Calculated properties

| Crystal | System | Functional | Remark | Result |
|---|---|---|---|---|
| the reaction Ir(acac)(CO)2* → Ir(CO)2* + acac* on Ir(111) precovered with 2.5 acac per nm² | 1.61 nm² cell, acac: acetylacetonate | RPBE//rev-vdW-DF2 | DFT didn't follow the whole path | energy of the activated complex relative to the reactant in the gas phase 3.68 eV; TS energy shift, covered minus clean surface, gas-referenced 3.17 eV |
| reaction Ru(EtCp)(dmpd)* → Ru(CH3C(CH)CHC(CH2)CH3)(EtCp)* + H* on Ru(0001) precovered with 7.5 NH per nm² | 1.59 nm² cell, dmpd: 2,4-dimethylpentadienyl | rev-vdW-DF2 | this method missed its lab check on clean surfaces' barriers; any barrier to entering the layer is left out | energy of the activated complex relative to the reactant in the gas phase -0.19 eV |
| the reaction Mo((CH3)3CN)2(N(CH3)2)2* → Mo((CH3)3CN)2(CH3NCH2)(N(CH3)2)* + H* on Mo(110) precovered with 11.4 Si per nm² | 1.75 nm² cell | r2SCAN+rVV10//rev-vdW-DF2 | the same calculation in rev-vdW-DF2 missed its lab check on clean surfaces' barriers; the barrier may be too high, as the path starts above the reactants' lowest state | energy of the activated complex relative to the reactant in the gas phase -2.01 eV; TS energy shift, covered minus clean surface, gas-referenced 2.82 eV |
| formation of 2 O* from surface-bound O2 on the (111) facet of Rh with an adlayer of 1.9 acetylacetonate ligands per nm² | 1.57 nm² cell, acac: acetylacetonate | r2SCAN+rVV10//rev-vdW-DF2 | the same calculation in rev-vdW-DF2 missed its lab check on clean surfaces' barriers; any barrier to entering the layer is left out; the slab's lower magnetic state isn't used | energy of the activated complex relative to the reactant in the gas phase -1.64 eV |